First-principles data

When a C atom (in C6H5S; bonded to 2 C and S, and to Mo of the surface) of reacted PhSH (split into C6H5S (on Mo) and H (on Mo)) on bare Mo(110) slab (θ = 0.89 nm⁻²) is calculated with r2SCAN ΔSCF on r2SCAN+rVV10 geometries (remark: not checked against measurements; other products may be lower), the core-level C 1s binding-energy shift (relative to C bonded to 2 C and S in gaseous PhSH, after adding the adsorbate-free surface's work function) is -2.01 eV, the initial-state part of the C 1s shift (relative to C bonded to 2 C and S in gaseous PhSH, after adding the adsorbate-free surface's work function) is 1.10 eV and the final-state (screening) part of the C 1s shift (relative to C bonded to 2 C and S in gaseous PhSH, after adding the adsorbate-free surface's work function) is -3.11 eV.
When the reaction O-H* + Hf(NO3)4 → O-Hf(NO3)3* + HNO3 on methylated amorphous SiO2 (a model of SiOCH), with 2.8 Si-CH3 and 1.4 OH per nm² (1.45 nm² cell, gas at 10 Pa) is calculated with transition-state theory on r2SCAN+rVV10 (remark: this method missed its lab check on sticking probabilities; one patch of a glass that a learned potential made; other bonds change too; the product isn't quite the equation's; the saddle covers only an earlier part of the step; the slab may have a lower form), the base-10 logarithm of the per-site net rate in s⁻¹ at 150 °C, assuming no competing reactions is 3.6, the base-10 logarithm of the per-site net rate in s⁻¹ at 250 °C, assuming no competing reactions is 2.5, the base-10 logarithm of the per-site net rate in s⁻¹ at 350 °C, assuming no competing reactions is 1.7 and the base-10 logarithm of the per-site net rate in s⁻¹ at 450 °C, assuming no competing reactions is 1.1.